Compound  Symmetry  System  Theory  Result  lab value
L10 TiGa(110) surface  P4/mmm  9.8 Å thick film  DFT (PBEsol)  specific surface energy 1.64 J m⁻²  -
ordered Sn₀.₂₅Si₀.₇₅O₂  Immm  Ga incorporated on the Si sublattice (Ga_Si) (6-fold site), 1 out of 12  DFT (PBE)  a-axis lattice constant 5.717 Å; b 6.167 Å; cell length c 6.364 Å; ⟨d⟩ from the doped site to its 6 NNs 1.976 Å; per-atom volume change ΔV/V0 1.983 %  -
MgCu2-type CeAl₂  -  neutral vacancy on the Al sublattice (V_Al), Ce-rich environment, 24 atoms per supercell  DFT (PBEsol)  formation energy 1.43 eV  -
Ru₃Ga₄  P1̄  Al incorporated on the Ga sublattice (Al_Ga) (6-fold site), -0.5% biaxial strain in the (100) plane, 1/20 doping  DFT (PBEsol)  a-axis lattice constant 4.047 Å; b 5.072 Å; cell length c 6.191 Å; ⟨d⟩ from the doped site to its 6 NNs 2.627 Å; per-atom volume change ΔV/V0 -0.028 %  -
ordered Mg₀.₅Cd₀.₅Se(112̄0) surface  P3m1  6.5 Å thick film  HSE06@PBE  computed energy band gap 2.97 eV  -
MoW2O9  Cmmm  -  DFT (PBE)  largest normal-mode wavenumber at the simulation cell's Brillouin-zone center 935.3 cm⁻¹  -
WSnS₂Se₂  P3m1  neutral vacancy on the S sublattice (V_S) (next to 3 W), 24-atom simulation cell  rev-vdW-DF2  average outward displacement of the defect's nearest neighbors -0.007 Å; largest atomic shift in the host crystal 0.178 Å  -
stannite-type Cu₂ZnGeSe₄  -  -  DFT (PBE)  a-axis lattice constant 5.665 Å; cell length c 11.30 Å  a = 5.606 Å (reported as stannite, Cu/Zn disorder likely, X-ray diffraction)